According to r2SCAN, the recoil ejection of GeCl from the surface of Si0.5Ge0.5(100)-(2 × 1) with singly H-capped dimer atoms and 4.9 × 10¹⁴ cm⁻² of H replaced by Cl (outward normal kick, whole GeCl moiety, anchored by 2 Ge-Ge and 1 Ge-Si back-bonds, Ge 2.06 Å below the highest atom, 1.22 nm² cell, 0 K) (remark: on a coarse k-mesh that may miss the band edges) has a theoretical band gap of the slab (before the kick) of 1.53 eV.